Simulation summary

DFT-r2SCAN gives rhombohedral CsBa2IO6 (R-3, rhombohedral) a calculated min. direct gap (incl. SOC) of 3.79 eV.
DFT-r2SCAN gives Y3RhSi3 (Pnma) a cell volume per atom of 19.9 A^3/atom.
DFT-HSE06 gives Li2ScPaTe4 (P2/m) a calculated electronic band gap of 0.00 eV.
DFT-r2SCAN gives tetragonal La2NiIr4Si3 (P-4m2, tetragonal) an average net Bader charge per La atom of 1.62 e, an average net Bader charge per Ni atom of 0.08 e, an average net Bader charge per Ir atom of -1.47 e and an average net Bader charge per Si atom of 0.86 e.